First-principles data

PBEsol run on LuLaSe3 in Pnma, No. 62 (remark: doubtful) finished: average electron effective mass = 0.90 m_0
r2SCAN run on Pt3Ir in Pm-3m, No. 221 (remark: doubtful) finished: DOS near EF (about ±0.2 eV) = 1.481 states/eV per atom, average vF = 3.381 10⁵ m/s